r2SCAN+rVV10 run on Au4AtCl3 (space group Cmm2) finished: occupation n_5d per Au atom = 9.7, Au 5d-band center vs. VBM (occupied states) = -3.63 eV, occupation n_6p per At atom = 5.1, At 6p-band center vs. VBM (occupied states) = -2.74 eV, occupation n_3p per Cl atom = 5.4, Cl 3p-band center vs. VBM (occupied states) = -4.57 eV